{"compound": "In-Ga-O in the amorphous phase (In:Ga at. ratio 1:5)", "system": "O atom (neighbours Ga at 1.84 Å (which has 4 O), Ga at 1.84 Å (4 O), Ga at 1.96 Å (5 O); 2.37 Å from the defect) at an O vacancy (charge +2; the missing O was bonded to 3 Ga; nearest metals Ga at 2.1 Å, Ga at 2.3 Å, Ga at 2.7 Å, Ga at 2.7 Å and Ga at 3.8 Å), spectral broadening 1 eV, measured ZnO peak used as the energy calibration standard", "method": "r2SCAN with a full core hole", "remark": "such values missed their lab check; a learned potential made the glass", "onset of the O K-edge absorption (where the cross-section reaches 0.25 Mb) [eV]": 532.60, "centroid of the O K-edge absorption (over 528 to 548 eV) [eV]": 539.23, "peak energy of the O K-edge absorption (1st of 2 peaks) [eV]": 535.4, "peak energy of the O K-edge absorption (2nd of 2 peaks) [eV]": 541.3}
{"compound": "tetragonal Al3Hf", "space_group": "I4/mmm", "system": "freestanding 1.88 nm (112) film, D0₂₂ structure, 8 atomic layers, 300 K, current along [11-1]", "method": "PBEsol on rescaled r2SCAN geometries", "remark": "not checked against measurements", "ballistic conductance per width (Fermi level shifted by -0.2 eV) [G₀/nm]": 8.96, "ballistic conductance per width (Fermi level shifted by -0.1 eV) [G₀/nm]": 8.31, "ballistic conductance per width (Fermi level shifted by +0.1 eV) [G₀/nm]": 8.66, "ballistic conductance per width (Fermi level shifted by +0.2 eV) [G₀/nm]": 8.15}
{"compound": "orthorhombic HfO2", "space_group": "Pca2_1", "system": "Sr(Hf)-Sr(Hf) complex, charge -1, spin 1/2, about C1 symmetry, nucleus: Hf with 7 O at 2.01 to 2.29 Å, 2.09 Å from the atom with the most spin", "method": "DD-PBE0 on HSE06 geometries", "remark": "the electron may be partly the host's own", "net spin on the atom (in its Voronoi cell) [electrons]": -0.010}
{"compound": "wurtzite GaN", "space_group": "P63mc", "system": "Cd on Ga's site, charge -1, atom: Ga with 4 N at 1.89 to 1.96 Å, 3.2 Å from the defect", "method": "r2SCAN", "Bader charge of Ga (ground state) [e]": 1.61, "change in the Bader charge of Ga (from the perfect crystal) [e]": 0.00}
{"compound": "interstitial O near the interface of amorphous HfO2 on amorphous InGa3Zn2O8", "system": "4.1 Å into the amorphous HfO2 from interface 2, bonded to 2 Hf + 1 O at charge 0, bonded to 5 Hf at charge -2", "method": "HSE06", "remark": "one site in one model; a metastable level; its depth differs with its charge; this method missed its lab check; includes rebonding", "mass-weighted displacement ΔQ between the charge states (0/-1) [amu^½ Å]": 13.2}
{"compound": "Re diffusion along the coincidence interface of Rh(111) with Ti-terminated TiN(111)", "system": "matched at 16:13 surface cells, rotated by 13.9°, TiN strained by -0.4% and -0.4%", "method": "r2SCAN", "remark": "this method missed its lab check; an idealized interface; metastable, as the host can rebuild around the defect; not relaxed in its magnetic state", "energy of the pair of substitutional Re and a vacancy on Rh sites above the most stable state of Re there [eV]": 1.38}
{"compound": "adsorbate-free In2O3(111) in the bixbyite structure", "system": "Mo atom (bonded to 2 O and 2 Cl, and to O of the surface) of intact adsorbed MoO2Cl2, adsorbed at a surface density of 0.56 × 10¹⁴ per cm²", "method": "HSE06 ΔSCF on r2SCAN+rVV10 geometries", "remark": "not checked against measurements; at best metastable, as a reacted form is lower; less sure, as electrons probably drifted into a level that the hole pulls down; less sure for a transition metal in a compound", "core-level Mo 3d5/2 binding-energy shift (relative to Mo bonded to 2 O and 2 Cl in gaseous MoO2Cl2) [eV]": -1.77}
{"compound": "H-decorated V_O near the interface between the (001) face of monoclinic HfO2 and amorphous SiO2", "system": "distance to interface 1 = 0.2 Å, in m-HfO2", "method": "TASK", "remark": "one site in one model; a metastable level in HSE06; the passivant doesn't stay bonded at the defect; the defect moves or rebonds away from this site; includes a wider rearrangement of the stack; its depth differs with its charge; the same calculation in HSE06 missed its lab check", "transition level above valence band of monoclinic HfO2 (+2/+1) [eV]": 2.12}
{"compound": "unsupported ultrathin film of rutile-phase GeO2 (P42/mnm) consisting of 6 cation planes parallel to (110)", "system": "2×1 cell, bare, 2 Y_Ge + 1 V_O per 36 Å² cell, dopants in the second cation layer", "method": "r2SCAN on r2SCAN+rVV10 geometries", "remark": "not checked against measurements", "solution energy (taking up bixbyite Y2O3 and giving off rutile GeO2) [eV per Y]": 1.201, "change on doping in the vacuum-level step (face near the dopants minus far face) [eV]": -0.46}
{"compound": "In-Zn-O in the amorphous phase (In:Zn at. ratio 5:1)", "system": "In atom (bonded to 5 O; 2.20 Å from the defect) at an O vacancy holding one H (charge +1; as H on metal; the missing O was bonded to 4 In; nearest metals In at 2.1 Å, In at 2.2 Å, In at 2.2 Å, In at 2.4 Å and In at 3.8 Å)", "method": "r2SCAN", "remark": "not checked against measurements; a learned potential made the glass; includes a lasting rearrangement of the glass; without the cell's charged background, about 0.2 eV higher per unit of positive charge; with the core hole its sign may differ", "initial-state In 1s binding-energy shift (relative to its element's mean in the defect-free film) [eV]": 0.27, "initial-state In 1s binding-energy shift (relative to the same atom without the defect) [eV]": -0.26}
{"compound": "cubic Ta", "space_group": "Im-3m", "system": "randomly distributed substitutional Cu on Ta sites, c = 3.0/100 per lattice site", "method": "PBEsol", "density [g/cm³]": 17.0, "volume change from the perfect crystal with as many sites (uncertain by 0.5 points or more) [%]": -0.9}
{"compound": "α-cristobalite SiO2(101) terminated by 4.9 non-geminal single silanol groups per nm²", "system": "reaction O-Zr(C5H5)(NMe2)2* + OH → O-Zr(C5H5)(NMe2)(OH)* + NMe2 (ligand's substitution by a radical; following O-H* + ZrCp(NMe2)3 → O-Zr(C5H5)(NMe2)2* + HNMe2; the grafted Zr is bonded to one O of the surface), 1.63 nm² slab cell", "method": "r2SCAN+rVV10", "zero-point correction to the reaction energy (from the separated reactants to the separated products) [eV]": 0.00}
{"compound": "Hf2Si2O5N2 glass", "system": "reaction Hf-O + NH3 → Hf-NH2 + H-O of one molecule with one Hf-O bond, at one 2.33 Å bond picked as typical, with the attacked Hf bonded to 5 O and 2 N, and the leaving O to 1 Si and 2 Hf at angles of 87° and 108° to the bond, with the molecule beside it, before it reacts", "method": "r2SCAN+rVV10", "remark": "a learned potential made the glass; other bonds change too", "Bader charge of the attacked Hf [e]": 2.58, "Bader charge of the leaving O [e]": -1.49, "Bader charge of the molecule's N [e]": -1.26, "Bader charge of the transferred H [e]": 0.47}
{"compound": "missing Si atom close to the Si3N4/Si(001) heterointerface", "system": "1.2 Å into the Si from interface 1, at a site bonded to 2 N + 2 Si, Fermi level at the VBM of Si, against Si", "method": "HSE06", "remark": "one site in one model; the defect moves or rebonds away from this site; includes a wider rearrangement of the stack; its rebonding leaves an atom further out short of a bond; not checked against measurements", "formation energy (charge 0) [eV]": 1.74, "formation energy (charge -1) [eV]": 2.73, "formation energy (charge -2) [eV]": 4.30}
{"compound": "B1 MgO", "system": "H(i)-Ti(Mg) complex, charge 0, spin 1/2, about Cs symmetry, nucleus: O with 5 Mg at 2.00 to 2.25 Å, 1 H at 2.01 Å and 1 Ti at 2.18 Å, 2.18 Å from the atom with the most spin", "method": "r2SCAN on HSE06 geometries", "net spin on the atom (in its Voronoi cell) [electrons]": 0.025}
{"compound": "atomic H adsorbed on Si-terminated MnP-type RhSi(011) (axes b < a < c) precovered with 4.4 PF3 per nm²", "system": "simulation cell of 1.58 nm² in the surface plane", "method": "optB88-vdW//rev-vdW-DF2", "remark": "the same calculation in rev-vdW-DF2 missed its lab check on clean surfaces", "formation energy (against H2(g)) [eV]": -0.29, "change in adsorption energy from the clean surface (positive if weaker) [eV]": 0.02}